Simulation summary

compound & space group & case & theory & calculated band gap [eV] & observed \\
\hline
Cs4Rb2PAs & P-6m2 & - & r2SCAN+SOC & 0.2 & - \\
BaAl2SnO6 & P-3m1 & - & rVV10 & 1.0 & - \\
potassium magnesium silver telluride KMgAgTe2 & I-4m2 & - & HSE06 & 2.2 & - \\
Cd2Zn3SSe4 & R3m & -1.5% biaxial strain in the (11-20) plane & r2SCAN+rVV10 & 1.3 & - \\
Nb-W-Mo compound NbW4Mo & C2/m & +3% uniaxial strain along [010] & HISS & 0.0 & - \\
W & Im-3m & +0.5% uniaxial strain along [111] & PBEsol & 0.0 & unstrained W (Im-3m): band gap 0 eV (a metal, no gap) \\
Tl2SiSe3 & P-1 & - & HSE06 & 2.2 & Tl2SiSe3 (phase not stated): band gap 2.1 eV \\
magnesium cadmium selenide MgCdSe2 & R3m & - & HSE06 & 2.3 & - \\
NbRhSn half-Heusler & - & - & N12-SX & 1.5 & - \\
strontium magnesium oxide Sr5MgO6 & C2/m & +3% biaxial strain in the (100) plane, other dimensions held & optB88-vdW & 3.2 & - \\
Mg2PH & R-3m & - & PBEsol+D3 & 1.9 & - \\
TaRuPtPd & Pmmm & - & LDA & 0.0 & - \\
Mg-Rh compound MgRh5 & R32 & - & HSE06 & 0.0 & - \\
lutetium telluride Lu2Te3 & P21/m & - & HSE06 & 1.5 & - \\
ScTiAg4 & P4/mmm & - & HSE06 & 0.0 & - \\
YBi3O4Se2 & Amm2 & - & HSE12s & 2.1 & - \\